Crystal, Space group, Method, Remark, Result
Zr₆O, R3̄, r2SCAN, -, calculated E_gap 0.00 eV
RbLi₆NbO₆, R3̄m, r2SCAN, -, volume 10.2 Å3/atom
HoHBr2, P63/mmc, rev-vdW-DF2, 4f moments left out, total magnetic moment per atom 0.00 μB per atom
Li5Cr8Mo3O19, P1, r2SCAN+U, -, volume 9.9 Å3/atom